First-principles data

With PET-MAD (a learned potential), we obtain for N hopping along Si⁰-Al(for Si³⁺)-O at a rough Si(001)/SiO2 interface (entry 19: Si-Si 2.35 Å, Si-O-Si 140°) with charge -1 an E$_{f}$ (relative to the atom in c-Si and the same-charge host) of -2.27 eV and a migration barrier height ΔE$_{m}$ of 5.55 eV. With HSE06+SOC, we obtain for Sn substituting for Si in the film (site 10, 4 Ti and 3 Si neighbors) of the amorphous Ti$_{0.50}$Si$_{0.50}$/Si contact (wide sample 10) a segregation energy relative to the bulk of -0.496 eV and a shift in the Schottky barrier for electrons of -0.0197 eV.